First-principles data

When the (011) surface of Y2Pt8B (Amm2) is calculated with DFT (r2SCAN), the surface energy is 1.6 J/m².

When tetragonal MgGeP₂ (I4̄2d) is calculated with r2SCANh (remark: without LO-TO splitting), the highest zone-center phonon is 395 cm⁻¹.